Al(CH3CH(CH2)CH3)Cp adsorbed on Al/Ni-terminated NiAl(110) was studied in rev-vdW-DF2, where its shortest Al-Ni distance (adsorbate Al, surface Ni) equals 2.45 angstrom, its nearest-neighbour distance from adsorbate Al to surface Al equals 2.82 angstrom, its longest Al–C bond in the adsorbed species equals 2.52 angstrom and its maximum C–C bond distance in the adsorbate equals 1.53 angstrom.
Within rev-vdW-DF2, Al(CH3)Cl adsorbed on Ni(111) (remark: some starts fell apart, so it may be short-lived) is found to have a shortest Al-Ni distance (adsorbate Al, surface Ni) of 2.38 angstrom, a shortest Cl-Ni distance (adsorbate Cl, surface Ni) of 2.33 angstrom, an aluminum–carbon bond length in the adsorbate of 1.96 angstrom, a carbon–hydrogen bond length in the adsorbate of 1.10 angstrom and an aluminum–chlorine bond length in the adsorbate of 2.29 angstrom.